First-principles data

Formula; System; Method; Remark; Result
interstitial C at the asymmetric 52.2° grain boundary (3 -4 0)/(2 -11 10) (Σ75) in bcc W; site ranked 70 of 135 from the most stable by a learned potential, 0.66 solute atoms per nm²; LAK + Landauer transport; the same calculation in r2SCAN missed its lab check on pure metals' clean boundaries; "ΔRA relative to the clean boundary 0.060 fΩ m²; area-specific resistance 2.07 fΩ m²; mean reflection coefficient for electrons arriving from the (3 -4 0) grain 59.6 %; mean reflection coefficient for electrons arriving from the (2 -11 10) grain 59.3 %; Landauer conductance per unit area 0.2873 ×10¹⁵ S/m²"
W at the (11-24)[1-100] symmetric tilt grain boundary in hcp Ru; substituting for Ru, 3.1 solute atoms per nm²; LAK + Landauer transport; "the same calculation in r2SCAN missed its lab check on pure metals' clean boundaries; may not be converged"; "ΔRA relative to the clean boundary 0.017 fΩ m²; area-specific resistance 0.766 fΩ m²; mean electron reflection probability 57.5 %; Landauer conductance per unit area 0.7509 ×10¹⁵ S/m²"
Mn at the Σ11 STGB (boundary plane (113), tilt axis [1-10]) in fcc Cu; substitutional at Cu site, 3.14 solute atoms/nm²; PBEsol + Landauer transport; "the same calculation in r2SCAN missed its lab check on pure metals' clean boundaries; what a magnetic solute adds depends strongly on the functional; may not be converged"; "ΔRA relative to the clean boundary 0.159 fΩ m²; area-specific resistance 0.224 fΩ m²; mean electron reflection probability 20.3 %; Landauer conductance per unit area 0.9058 ×10¹⁵ S/m²"
Cl at the Σ11 (332)[1-10] symmetric tilt grain boundary in bcc Mo; interstitial, 4.3 solute atoms per nm²; LAK + Landauer transport; "the same calculation in r2SCAN missed its lab check on pure metals' clean boundaries; may not be converged"; "ΔRA relative to the clean boundary 0.124 fΩ m²; area-specific resistance 1.08 fΩ m²; mean electron reflection probability 55.6 %; Landauer conductance per unit area 0.5138 ×10¹⁵ S/m²"
S substituting for Co at the Σ5 (310)[001] symmetric tilt grain boundary in fluorite CoSi2; segregant areal density 1.12 nm^-2; PBEsol + Landauer transport; "the same calculation in r2SCAN missed its lab check on pure metals' clean boundaries; a lower structure may exist; a lower, rearranged form isn't counted; may not be converged"; "ΔRA relative to the clean boundary -0.12 fΩ m²; area-specific resistance 2.10 fΩ m²; mean electron reflection probability 63.0 %; Landauer conductance per unit area 0.2994 ×10¹⁵ S/m²"
Al substituting for Si at the (110) twin boundary in MnP-type NiSi; 2.94 solute atoms per nm²; LAK + Landauer transport; "the same calculation in r2SCAN missed its lab check on pure metals' clean boundaries; may not be converged"; "ΔRA relative to the clean boundary 0.11 fΩ m²; area-specific resistance 1.30 fΩ m²; mean electron reflection probability 43.8 %; Landauer conductance per unit area 0.3367 ×10¹⁵ S/m²"
Ni on the Ru site at the Σ3 (111)[1-10] symmetric tilt grain boundary of CsCl-type RuAl; segregant areal density 1.62 nm^-2; LAK + Landauer transport; "the same calculation in r2SCAN missed its lab check on pure metals' clean boundaries; the solute hardly binds there; the solute's site lies off the boundary plane; may not be converged"; "ΔRA relative to the clean boundary -0.15 fΩ m²; area-specific resistance 1.38 fΩ m²; mean electron reflection probability 65.6 %; Landauer conductance per unit area 0.4764 ×10¹⁵ S/m²"
C54 TiSi2 (131) twin boundary with interstitial oxygen; 2.74 solute atoms per nm², with a the shortest axis and c the longest; r2SCAN + Landauer transport; "this method missed its lab check on pure metals' clean boundaries; may not be converged"; "ΔRA relative to the clean boundary -0.13 fΩ m²; area-specific resistance 1.81 fΩ m²; mean electron reflection probability 53.1 %; Landauer conductance per unit area 0.2928 ×10¹⁵ S/m²"
O in fcc Al (at the Σ3 (111)[1-10] coherent twin STGB); interstitial solute, areal density 2.89 nm⁻²; PBEsol + Landauer transport; "the same calculation in r2SCAN missed its lab check on pure metals' clean boundaries; the solute hardly binds there; the solute's site lies off the boundary plane; may not be converged"; "ΔRA relative to the clean boundary 0.126 fΩ m²; area-specific resistance 0.258 fΩ m²; mean electron reflection probability 27.5 %; Landauer conductance per unit area 1.068 ×10¹⁵ S/m²"
interstitial C solute at the symmetric Σ5 (210) grain boundary with tilt axis [001] in CsCl-structure NiAl; segregant areal density 5.45 nm^-2; PBEsol + Landauer transport; "the same calculation in r2SCAN missed its lab check on pure metals' clean boundaries; the solute changed the boundary's structure; may not be converged"; "ΔRA relative to the clean boundary 0.142 fΩ m²; area-specific resistance 0.925 fΩ m²; mean electron reflection probability 48.6 %; Landauer conductance per unit area 0.5253 ×10¹⁵ S/m²"
interstitial H at the (112)[1-10] symmetric tilt grain boundary in C11b MoSi2; 2.44 solute atoms per nm²; r2SCAN + Landauer transport; "this method missed its lab check on pure metals' clean boundaries; may not be converged; sensitive to the cell, as the crystal has few channels"; "ΔRA relative to the clean boundary -3.7 fΩ m²; area-specific resistance 11.1 fΩ m²; mean electron reflection probability 59.0 %; Landauer conductance per unit area 0.05321 ×10¹⁵ S/m²"
Ti substituting for Sc at the Σ5 (310)[001] symmetric tilt grain boundary in L12 Al3Sc; 0.95 solute atoms per nm²; LAK + Landauer transport; "the same calculation in r2SCAN missed its lab check on pure metals' clean boundaries; may not be converged"; "ΔRA relative to the clean boundary -0.040 fΩ m²; area-specific resistance 1.77 fΩ m²; mean electron reflection probability 50.6 %; Landauer conductance per unit area 0.2852 ×10¹⁵ S/m²"
Zn at the Σ11 STGB (boundary plane (113), tilt axis [1-10]) in fcc Ir; substitutional at Ir site, 1.17 solute atoms/nm²; r2SCAN + Landauer transport; "this method missed its lab check on pure metals' clean boundaries; may not be converged"; "ΔRA relative to the clean boundary 0.073 fΩ m²; area-specific resistance 0.357 fΩ m²; mean electron reflection probability 42.1 %; Landauer conductance per unit area 1.179 ×10¹⁵ S/m²"
Zn at the Σ5 (210)[001] symmetric tilt grain boundary in fcc Rh; substituting for Rh, 1.24 solute atoms per nm²; r2SCAN + Landauer transport; "this method missed its lab check on pure metals' clean boundaries; may not be converged"; "ΔRA relative to the clean boundary 0.069 fΩ m²; area-specific resistance 0.378 fΩ m²; mean electron reflection probability 47.1 %; Landauer conductance per unit area 1.246 ×10¹⁵ S/m²"
Ag on the Cu site at the (101)[010] symmetric tilt grain boundary of θ-CuAl2; segregant areal density 1.08 nm^-2; LAK + Landauer transport; "the same calculation in r2SCAN missed its lab check on pure metals' clean boundaries; a lower structure of the clean boundary exists; may not be converged"; "ΔRA relative to the clean boundary -0.006 fΩ m²; area-specific resistance 0.671 fΩ m²; mean electron reflection probability 39.1 %; Landauer conductance per unit area 0.5827 ×10¹⁵ S/m²"